At the DFT-r2SCAN level, Y$_2$Co$_2$CIn$_2$ (C2/m) (at 5 GPa) shows a volume of 17.8 Å³ per atom. According to DFT (LDA), SrNiPdSi (R3m) has a density of states within about 0.2 eV of the Fermi level of 0.557 states/eV per atom and a mean Fermi velocity of 5.750 10⁵ m/s. According to DFT-HSE06, Y3CuS6 (P-1) has a theoretical smallest direct gap of 0.889 eV. At the DFT-PBEsol level, Cu3Ag2Sn (Amm2) (+3.6% uniaxial strain along [100]) shows a density of states within about 0.2 eV of the Fermi level of 0.284 states/eV per atom, an energy relative to the unstrained cell of 3.462 meV/atom and a uniaxial stress, positive in tension of 1.898 GPa. According to DFT-HSE06, CaTiCl$_6$ (R-3) has a theoretical band gap of 3.49 eV. According to DFT-r2SCAN, LiScPdGe (P-43m) (-1.5% biaxial strain in the (111) plane) has a theoretical band gap of 0.00 eV. At the DFT-HSE06 level, BaMg$_2$P$_2$ (I4/mmm) shows a formation energy of -1.03 eV per atom. According to DFT-HSE06, La$_2$AgGa (Fm-3m) (on the lattice of La2AgSi) has an elastic constant C44 of 32.26 GPa, a Poisson's ratio (Hill average) of 0.333, a longitudinal speed of sound in a polycrystal of 3.636 km/s, a transverse speed of sound in a polycrystal of 1.818 km/s and an elastic Debye temperature of 203.3 K. At the HSE06+D3(BJ) level, Al$_2$Ga$_2$Se$_3$Te$_3$ (P2/m) shows a theoretical band gap of 0.00 eV. According to DFT-PBEsol, InAlN$_2$ (P-3m1) has a lattice constant a of 3.563 Å, a lattice constant c of 9.125 Å, a density of 5.622 g/cm³ and a mean distance to the nearest neighbour of 2.014 Å. At the BEEF-vdW level, Nb2SSeTe2 (P3m1) shows a formation energy of -0.67 eV per atom. At the DFT-HSE06 level, InGa6N7 (R3) shows a theoretical band gap of 2.51 eV. According to DD-RSH-CAM, LiNCO (R3m) has a theoretical band gap of 8.79 eV. According to DFT-HSE06, Pb$_2$ZnSnSe$_2$S$_2$ (Pm) has a theoretical smallest direct gap of 0.632 eV. At the PBEsol+SOC level, CdMnSSe (Pmm2) shows a largest spin moment on one atom of 4.295 μB and a largest orbital moment on one atom, in size of 0.008 μB. At the DFT-r2SCAN level, Cd2SnS3 (Immm) shows a density of states within about 0.4 eV of the Fermi level of 0.092 states/eV per atom. According to DFT-PBEsol, InAl7As7Bi (Cm) (remark: doubtful) has a hole mass (harmonic mean over directions) of 0.338 m_e. According to DFT-r2SCAN, Ag$_2$MnSO$_6$ (R3) has a net magnetic moment of 0.30 μB per atom. According to SevenNet-l3i5 (machine-learned potential), Au$_2$CdSiSe$_3$Te (Cm) (at 0.5 GPa) has a shear modulus (Hill average) of 8.65 GPa, a Young's modulus (Hill average) of 22.97 GPa, a Poisson's ratio (Hill average) of 0.327, a longitudinal speed of sound in a polycrystal of 2.235 km/s, a transverse speed of sound in a polycrystal of 1.132 km/s and an elastic Debye temperature of 125.0 K. At the DFT-HSE06 level, Sr4Zn (I4/mmm) (+2.4% biaxial strain in the (100) plane, other dimensions held) shows a density of states within about 0.2 eV of the Fermi level of 1.058 states/eV per atom, an energy relative to the unstrained cell of 5.942 meV/atom and a mean in-plane stress, positive in tension of 0.790 GPa. According to DFT-PBEsol, VReFe$_4$ (F-43m) (+2% biaxial strain in the (001) plane) has a net magnetic moment of 0.65 μB per atom. According to BLYP, HfMnCoPt (Pmmm) has a density of states within about 0.2 eV of the Fermi level of 0.563 states/eV per atom, a mean Fermi velocity of 3.600 10⁵ m/s, a spin polarisation near the Fermi level of -83.70 % and a largest spin moment on one atom of 3.364 μB. According to MACE-MPA-0 (machine-learned potential), MoRu2Ni (P4/mmm) has an elastic constant C44 of 152.5 GPa, a Poisson's ratio (Hill average) of 0.307, a longitudinal speed of sound in a polycrystal of 6.465 km/s, a transverse speed of sound in a polycrystal of 3.414 km/s and an elastic Debye temperature of 477.3 K. At the WC level, Ga$_4$Al$_4$AsPSb$_6$ (Cm) (at 6 GPa) shows a theoretical band gap of 0.00 eV.